DFT results

PET-OMAD-S (machine-learned potential) gives IrCuGa₂ in P4/mmm, tetragonal a C11 of 117.9 GPa, a C12 of 202.4 GPa, a C13 of 151.7 GPa, a C33 of 240.6 GPa and a C44 of 81.61 GPa.
PET-OMAD-S (machine-learned potential) gives Sr2N in R-3m (on the lattice of Ca2N) a C11 of 96.79 GPa, a C12 of 45.54 GPa, a C13 of 6.02 GPa, a C33 of 3.58 GPa and a C44 of -2.65 GPa.
DFT (PBEsol) predicts that Pb₂HgTe₃ in P3̄m1, trigonal has a C11 of 59.15 GPa, a C12 of 46.23 GPa, a C13 of 40.02 GPa, a C33 of 60.64 GPa and a C44 of 3.92 GPa.
PET-MAD-S 1.6 (machine-learned potential) predicts that PtAg in P4/mmm, tetragonal (in the unit cell of PtZn) has a C11 of 304.3 GPa, a C12 of 265.5 GPa, a C13 of 320.0 GPa, a C33 of 332.4 GPa and a C44 of 177.1 GPa.
MACE-MPA-0 (machine-learned potential) predicts that RuAgCu2 in I-4m2 has a C11 of 142.7 GPa, a C12 of 146.6 GPa, a C13 of 118.8 GPa, a C33 of 184.3 GPa and a C44 of 64.57 GPa.
DFT (PBEsol) gives NaNCO in R3m a C11 of 35.76 GPa, a C12 of 13.20 GPa, a C13 of 20.58 GPa, a C33 of 93.17 GPa and a C44 of 0.19 GPa.
PET-OMat-S (machine-learned potential) gives CdIn₂ in Fm3̄m, cubic a C11 of 23.81 GPa, a C12 of 28.60 GPa and a C44 of -3.95 GPa.
PET-OMat-S (machine-learned potential) predicts that PbZnS₂ in P4̄m2, tetragonal has a C11 of 61.40 GPa, a C12 of 28.29 GPa, a C13 of 43.79 GPa, a C33 of 75.46 GPa and a C44 of -21.87 GPa.